formula, symmetry, case, functional, remark, result
(101)-oriented α-cristobalite SiO2 with a single-silanol surface concentration of 4.9 × 10¹⁴ cm⁻², -, "C atom (in C13H17HfO; bonded to 3 H and O) of the adsorbed product of the step O-H* + Hf(MeCp)2Me(OMe) → O-Hf(MeCp)2(OMe)* + CH4, at a coverage of 0.61/nm²", r2SCAN on r2SCAN+rVV10 geometries, the product may have lower forms, "net Bader charge of the carbon atom in the ground state 0.51 e; net Bader charge of the core-ionized carbon atom, core-hole charge included -0.57 e; adsorbate Bader electron gain in the core-hole state (overstates charge transfer) 0.08"
"clean NiSi(010) (Pnma setting, b the shortest axis)", -, "C atom (in C4H10AlO; bonded to 3 H and Al) of reacted AlMe2(OiPr) (split into C4H10AlO (on Ni and Si) and CH3 (on Si)), at a coverage of 0.44/nm²", r2SCAN on r2SCAN+rVV10 geometries, "the thin slab distorts; the surface is metastable, as it has a lower form; other products may be lower", "net Bader charge of the carbon atom in the ground state -0.71 e; net Bader charge of the core-ionized carbon atom, core-hole charge included -1.34 e; adsorbate Bader electron gain in the core-hole state (overstates charge transfer) 0.48"
amorphous HfO2 with 6.7 OH per nm², -, "C atom (bonded to 2 O and C) of intact adsorbed tBuCOOH, coverage 0.84 per nm²", r2SCAN on r2SCAN+rVV10 geometries, "one small patch, and a learned potential made the glass; at best metastable, as a reacted form is lower", net Bader charge of the carbon atom in the ground state 1.60 e
4H-silicon carbide, "P63mc, No. 186", "substitutional S on the Si site (SSi), polytype 4H, defect charge -2, Si position with 4-fold C coordination at 1.88-1.89 Å", r2SCAN, -, average net Bader charge of 2 carbon atoms at a distance of 1.9 Å from the defect centre -2.15 e; atoms-in-molecules (AIM) charge of one carbon atom 2.3 Å from the defect's center -2.48 e; atoms-in-molecules (AIM) charge of one silicon atom 2.6 Å from the defect's center 2.74 e; average net Bader charge of 2 silicon atoms at a distance of 2.7 Å from the defect centre 2.75 e; atoms-in-molecules (AIM) charge of one carbon atom 2.7 Å from the defect's center -2.60 e; average net Bader charge of 4 silicon atoms at a distance of 3.1 Å from the defect centre 2.73 e
Si(100)-(2×1):Cl with Cl–Si–Si–Cl dimers, -, "C atom (in C4H10AlO; bonded to 3 H and Al) of reacted AlMe2(OiPr) (split into C4H10AlClO (with Cl from the slab, with no bond to the surface) and CH3 (on Si)), at a coverage of 0.85/nm²", r2SCAN on r2SCAN+rVV10 geometries, other products may be lower, "net Bader charge of the carbon atom in the ground state -0.73 e; net Bader charge of the core-ionized carbon atom, core-hole charge included -1.40 e; adsorbate Bader electron gain in the core-hole state (overstates charge transfer) 0.14"
bare α-Al2O3 (0001) substrate, -, "C atom (bonded to 3 H and C) of intact adsorbed EtOH, at a coverage of 0.73/nm²", r2SCAN on r2SCAN+rVV10 geometries, -, "net Bader charge of the carbon atom in the ground state -0.01 e; net Bader charge of the core-ionized carbon atom, core-hole charge included -1.13 e; adsorbate Bader electron gain in the core-hole state (overstates charge transfer) 0.08"
gaseous (tert-butyl)tris(dimethylamido)tin (Sn(tBu)(NMe2)3), -, "C atom (bonded to 3 H and C; one of 3 alike), molecule in vacuo", r2SCAN on r2SCAN+rVV10 geometries, -, "net Bader charge of the carbon atom in the ground state 0.06 e; net Bader charge of the core-ionized carbon atom, core-hole charge included -1.07 e; highest minus lowest initial-state C 1s core-level shift (CLS) among like atoms 0.09 eV"
β-Si3N4(0001) surface with 6.0 NH2 and 6.0 NH groups per nm², -, "C atom (in C5MoO5; bonded to O and Mo; C-O 1.15 Å, C-Mo 2.04 Å; one of 4 alike) of the adsorbed product of the step Mo(CO)6 → Mo(CO)5* + CO, at a coverage of 0.67/nm²", r2SCAN on r2SCAN+rVV10 geometries, the product may have lower forms, "net Bader charge of the carbon atom in the ground state 0.85 e; net Bader charge of the core-ionized carbon atom, core-hole charge included 0.30 e; adsorbate Bader electron gain in the core-hole state (overstates charge transfer) 0.13; highest minus lowest initial-state C 1s core-level shift (CLS) among like atoms 0.14 eV"
uncovered (110) face of molybdenum, -, "C atom (in CH3; bonded to 3 H, and to 3 Mo of the surface) of reacted SiMe2(NMe2)2 (split into C5H15N2Si (on Mo) and CH3 (on Mo)), at a coverage of 0.89/nm²", r2SCAN on r2SCAN+rVV10 geometries, other products may be lower, "net Bader charge of the carbon atom in the ground state -0.58 e; net Bader charge of the core-ionized carbon atom, core-hole charge included -1.26 e; adsorbate Bader electron gain in the core-hole state (overstates charge transfer) 0.69"
Si-terminated bare CoSi2(111) surface (outermost trilayer Si-Co-Si), -, "C atom (bonded to 3 H and Pt; 5.5 Å above the adsorbate-free surface's top heavy atom; one of 2 alike) of intact adsorbed Pt(MeCp)Me3, at a coverage of 0.91/nm²", r2SCAN on r2SCAN+rVV10 geometries, -, net Bader charge of the carbon atom in the ground state -0.10 e; highest minus lowest initial-state C 1s core-level shift (CLS) among like atoms 0.07 eV
uncovered (110) face of tungsten, -, "C atom (bonded to 3 H and O) of intact adsorbed MeOH, at a coverage of 0.88/nm²", r2SCAN on r2SCAN+rVV10 geometries, -, "net Bader charge of the carbon atom in the ground state 0.42 e; net Bader charge of the core-ionized carbon atom, core-hole charge included -0.66 e; adsorbate Bader electron gain in the core-hole state (overstates charge transfer) 0.45"
bare C54-phase TiSi2(001), -, "C atom (in C8H21N2Si; bonded to N and 3 C; one of 2 alike) of reacted SiH2(NHtBu)2 (split into C8H21N2Si (on Si and Ti) and H (on Si)), at a coverage of 0.64/nm²", r2SCAN on r2SCAN+rVV10 geometries, "the thin slab distorts; the surface is metastable, as it has a lower form; other products may be lower; the hole is probably overscreened in this small cell", "net Bader charge of the core-ionized carbon atom, core-hole charge included -0.73 e; adsorbate Bader electron gain in the core-hole state (overstates charge transfer) 0.61"
(0001) face of ruthenium with 25% of its hcp hollows filled by oxygen in a 2×2 superstructure, -, "C atom (in C8H10O2Ru; bonded to O and Ru, and to 3 Ru of the surface; one of 2 alike) of the adsorbed product of the step Ru(dmbd)(CO)3 → Ru(dmbd)(CO)2* + CO* (dmbd = 2,3-dimethylbutadiene), at a coverage of 0.99/nm²", r2SCAN on r2SCAN+rVV10 geometries, the product may have lower forms, "net Bader charge of the carbon atom in the ground state 0.52 e; net Bader charge of the core-ionized carbon atom, core-hole charge included -0.19 e; adsorbate Bader electron gain in the core-hole state (overstates charge transfer) 1.09"
molybdenite (molybdenum disulfide), "P63/mmc, No. 194", "substitutional C on the S site complexed with substitutional N on the S site (CS–NS), 2H polytype, at the measured lattice, charge -1, atom: C with 1 N at 1.58 Å and 3 Mo at 2.02 Å, part of the defect", r2SCAN, -, net Bader charge on C in the ground state -0.62 e
Ir(111) with one fcc-bound O atom per four top-layer Ir atoms (2×2 periodicity), -, "C atom (bonded to F and 2 C, and to Ir of the surface; one of 2 alike) of intact adsorbed hexafluorobutadiene, at a coverage of 0.98/nm²", r2SCAN on r2SCAN+rVV10 geometries, "at best metastable, as a reacted form is lower; a bond of the surface opens", "net Bader charge of the carbon atom in the ground state 0.57 e; net Bader charge of the core-ionized carbon atom, core-hole charge included -0.39 e; adsorbate Bader electron gain in the core-hole state (overstates charge transfer) 0.88; highest minus lowest initial-state C 1s core-level shift (CLS) among like atoms 0.32 eV"
distorted form of the adsorbate-free c-TaN(100) surface, -, "C atom (bonded to O and 2 C) of intact adsorbed acetylacetone (enol), at a coverage of 0.65/nm²", r2SCAN on r2SCAN+rVV10 geometries, "the thin slab distorts; the surface is metastable, as it has a lower form; at best metastable, as a reacted form is lower", "net Bader charge of the carbon atom in the ground state 0.61 e; net Bader charge of the core-ionized carbon atom, core-hole charge included -0.61 e; adsorbate Bader electron gain in the core-hole state (overstates charge transfer) 0.76"
clean MgO(100), -, "C atom (in C5H7O2; bonded to O and 2 C; one of 2 alike) of reacted acetylacetone (enol) (split into C5H7O2 (on Mg) and H (on O)), at a coverage of 0.71/nm²", r2SCAN on r2SCAN+rVV10 geometries, "other products may be lower; less sure, as electrons probably drifted into a level that the hole pulls down", "net Bader charge of the core-ionized carbon atom, core-hole charge included -0.33 e; adsorbate Bader electron gain in the core-hole state (overstates charge transfer) 0.11"
gaseous tris(acetylacetonato)gallium (Ga(acac)3), -, "C atom (bonded to O and 2 C; one of 6 alike), molecule in vacuo", r2SCAN on r2SCAN+rVV10 geometries, -, "net Bader charge of the carbon atom in the ground state 0.70 e; net Bader charge of the core-ionized carbon atom, core-hole charge included -0.36 e"
uncovered (111) face of rhodium, -, "C atom (in CH3; bonded to 3 H, and to 2 Rh of the surface) of reacted SiMe3Cl (split into C2H6Si (on Rh), CH3 (on Rh) and Cl (on Rh)), at a coverage of 1.01/nm²", r2SCAN on r2SCAN+rVV10 geometries, other products may be lower, "net Bader charge of the carbon atom in the ground state -0.20 e; net Bader charge of the core-ionized carbon atom, core-hole charge included -1.07 e; adsorbate Bader electron gain in the core-hole state (overstates charge transfer) 0.79"
bare RuAl(110), -, "C atom (in C2H5N; bonded to 3 H and N) of reacted Ta(NMe2)5 (split into C8H24N4Ta (on Al and Ru), C2H5N (on Al and Ru) and H (on Ru)), coverage 1.00 per nm²", r2SCAN on r2SCAN+rVV10 geometries, other products may be lower, "net Bader charge of the carbon atom in the ground state 0.32 e; net Bader charge of the core-ionized carbon atom, core-hole charge included -0.76 e; adsorbate Bader electron gain in the core-hole state (overstates charge transfer) 0.65"
clean TiN(100), -, "C atom (bonded to 3 H and N; one of 8 alike) of intact adsorbed Hf(NMe2)4, at a coverage of 0.86/nm²", r2SCAN on r2SCAN+rVV10 geometries, the hole is probably overscreened in this small cell, "net Bader charge of the core-ionized carbon atom, core-hole charge included -0.80 e; adsorbate Bader electron gain in the core-hole state (overstates charge transfer) 0.62"
surface-hydroxylated m-ZrO2(-111) (4.5 OH_br/nm²), -, "C atom (in C6H4N3; bonded to N and 2 C; one of 2 alike) of reacted benzotriazole (split into C6H4N3 (on Zr) and H (on O)), at a coverage of 0.75/nm²", r2SCAN on r2SCAN+rVV10 geometries, other products may be lower, "net Bader charge of the carbon atom in the ground state 0.46 e; net Bader charge of the core-ionized carbon atom, core-hole charge included -0.83 e; adsorbate Bader electron gain in the core-hole state (overstates charge transfer) 0.15; highest minus lowest initial-state C 1s core-level shift (CLS) among like atoms 0.06 eV"
am-InGaZnO4 with a surface OH concentration of 6.9 per nm², -, "C atom (in C2H6Si; bonded to 3 H and Si; C-Si 1.88 Å) of the adsorbed product of the step O-H* + O-SiMe2(NMe2)* → (O)2SiMe2* + HNMe2 (earlier: SiMe2(NMe2)2 binds at O-H and loses NMe2 as HNMe2), at a coverage of 0.86/nm²", r2SCAN on r2SCAN+rVV10 geometries, "one small patch, and a learned potential made the glass; the surface is metastable, as it has a lower form; the product may have lower forms", "net Bader charge of the carbon atom in the ground state -0.72 e; net Bader charge of the core-ionized carbon atom, core-hole charge included -1.40 e; adsorbate Bader electron gain in the core-hole state (overstates charge transfer) 0.13"
"gaseous N,N'-diisopropyl-N'',N''-dimethylguanidine (Hguan)", -, "C atom (bonded to 3 N), molecule in vacuo", r2SCAN on r2SCAN+rVV10 geometries, -, "net Bader charge of the carbon atom in the ground state 1.65 e; net Bader charge of the core-ionized carbon atom, core-hole charge included 0.13 e"